Calculated properties

Within r2SCAN+rVV10, a gain peak (mostly the symmetric C-H stretch of CH3 bonded to N; the higher in wavenumber of 2 such) in the infrared difference spectrum (after less before, reacting groups only, field normal to the surface, 20 cm-1 line width) of the step SiMe2(NMe2)2 → SiMe2(NMe2)* + NMe2* on bare (1̄11) surface of monoclinic HfO₂ (computational cell 1.3 nm² in area) (remark: such values missed their lab check in r2SCAN+rVV10; the product may have lower forms) is found to have a vibrational frequency in the harmonic approximation of 2988 cm-1.

The band of the bend of OH bonded to La and Si (one mode per cell) at the reacting site after the step La-O-H* + Hf(NMe2)4 → La-O-Hf(NMe2)3* + HNMe2 (earlier: LaCp3 binds at O-H and loses Cp as CpH, then H2O replaces the grafted group's Cp with OH, releasing CpH (twice)) on α-cristobalite SiO2(101) with 4.9 single silanols per nm² (1.6 nm² cell) was studied in PBEsol (remark: such values missed their lab check in r2SCAN+rVV10; another conformer than in r2SCAN+rVV10; other bonds also changed, which the equation doesn't show; the product may have lower forms), where its vibrational frequency in the harmonic approximation equals 1002 cm-1.